Calculated properties

Q: What does LDA give for Al₂P [P3̄m1]?
A: The density of states within about 0.2 eV of the Fermi level is 0.382 states/eV per atom.